Computed values

* gaseous Se(NCO)2, name: bis(isocyanato)selenium: G0W0@ωB97X-D3(BJ)//ωB97X-D3(BJ) (remark: not checked against measurements) electron binding energy of occupied level 12, numbered downward from the highest with degenerate levels taken together 23.9 eV, electron binding energy of occupied level 13, numbered downward from the highest with degenerate levels taken together 29.3 eV, electron binding energy of occupied level 14, numbered downward from the highest with degenerate levels taken together 30.1 eV, electron binding energy of occupied level 15, numbered downward from the highest with degenerate levels taken together 34.8 eV